compound & space group & case & theory & result & experimental value \\
\hline
ordered Hf0.25Zr0.75O2 & P-4m2 & ε_[001] = -3%, uniaxial & DFT (PBE) & atomic volume 11.2 Å^3/atom & - \\
tetragonal BaTiO3 & P4mm & - & DFT (PBEsol) & lowest zone-center optical phonon frequency (negative if imaginary) -107.3 cm⁻¹; orientationally averaged electronic relative permittivity ε_r,∞ 6.280; static refractive index n(0) averaged over directions 2.506; birefringence (n_e − n_o) -0.134 & electronic permittivity 5.8 (square of refractive index), refractive index 2.365 (at 546 nm), size of the birefringence 0.07 (single crystal) \\
Mg4PbP2Bi2 & P4/mmm & - & DFT (r2SCAN) & density of states N(E) averaged over approximately E_F ± 0.2 eV 0.559 states/eV per atom & - \\
Sr2TiFeO6 & Fm-3m & -1.5% uniaxial strain along [110] & DFT (r2SCAN) & ρ 5.487 g/cm^3; mean nearest-neighbor separation 2.054 Å; shortest center-to-vertex distance in the O coordination polyhedron 1.877 Å; distance from O to its farthest first-shell neighbor 1.954 Å; average strain perpendicular to the loading direction 0.722 % & - \\